formula & case & functional & remark & activation energy relative to the separately adsorbed reactants [eV] \\
\hline
reaction Ni(iPr-amd)2* + H* → Ni(iPr-amd)* + HiPr-amd* on Al-terminated NiAl(100) & HiPr-amd: N,N'-diisopropylacetamidine, iPr-amd: N,N'-diisopropylacetamidinate & r2SCAN+rVV10//rev-vdW-DF2 & the same calculation in rev-vdW-DF2 missed its lab check; an adsorbed state has a lower form, perhaps behind a barrier; the path may rise further; a lower minimum lies just before the saddle; only an estimate, as no saddle converged; the top lies below the separated reactants or products & -0.99 \\